{"formula": "tetragonal PbSr3Cl8", "sg": "I4/mmm, no. 139", "xc": "r2SCAN+rVV10", "average electron effective mass [mₑ]": 1.10}